r2SCAN meta-GGA predicts that V₃Mo₂Fe (P4/mmm) has a mean Bader charge (V) of 0.69 e, a mean Bader charge (Mo) of -0.66 e and a mean Bader charge (Fe) of -0.75 e.
r2SCAN+rVV10 gives C₂₁H₁₀BrClMnNO₄ (P1̄) a mean Bader charge (N) of -1.28 e, a mean Bader charge (H) of 0.09 e, a mean Bader charge (Mn) of 1.22 e, a mean Bader charge (C) of 0.23 e, a mean Bader charge (O) of -1.19 e and a mean Bader charge (Br) of -0.58 e.
r2SCAN meta-GGA predicts that Mg14GaBi (Amm2) has a mean Bader charge (Ga) of -1.75 e and a mean Bader charge (Bi) of -2.19 e.
r2SCAN+rVV10 predicts that KTl₂NbS₄ (Pmn2₁) has a mean Bader charge (K) of 0.84 e, a mean Bader charge (Tl) of 0.61 e, a mean Bader charge (Nb) of 1.93 e and a mean Bader charge (S) of -1.00 e.
r2SCAN meta-GGA gives Cr₂NiRh (Pmmn) a mean Bader charge (Cr) of 0.70 e, a mean Bader charge (Ni) of -0.45 e and a mean Bader charge (Rh) of -0.95 e.
r2SCAN+rVV10 predicts that K3AuSe2 (R-3c) has a mean Bader charge (K) of 0.80 e, a mean Bader charge (Au) of -0.31 e and a mean Bader charge (Se) of -1.04 e.
r2SCAN+rVV10 predicts that RbBiZn₂Br₈ (R3̄) has a mean Bader charge (Rb) of 0.89 e, a mean Bader charge (Bi) of 1.55 e, a mean Bader charge (Zn) of 1.02 e and a mean Bader charge (Br) of -0.56 e.
r2SCAN+rVV10 gives BiAsO₃ (P2₁/c) a mean Bader charge (Bi) of 1.98 e, a mean Bader charge (As) of 1.74 e and a mean Bader charge (O) of -1.24 e.
r2SCAN meta-GGA predicts that Ag₂F₅ (C2/m) has a mean Bader charge (Ag) of 1.44 e and a mean Bader charge (F) of -0.58 e.
r2SCAN+U predicts that Sr₄MnTiO₈ (Cmmm) has a mean Bader charge (Sr) of 1.59 e, a mean Bader charge (Mn) of 2.00 e, a mean Bader charge (Ti) of 2.34 e and a mean Bader charge (O) of -1.34 e.
r2SCAN meta-GGA predicts that IrPdB (P2₁/m) has a mean Bader charge (Ir) of -0.29 e, a mean Bader charge (Pd) of -0.01 e and a mean Bader charge (B) of 0.31 e.
r2SCAN meta-GGA gives RbCO₂N₄ (C2/c) a mean Bader charge (Rb) of 0.91 e, a mean Bader charge (C) of 1.50 e, a mean Bader charge (O) of -0.58 e and a mean Bader charge (N) of -0.31 e.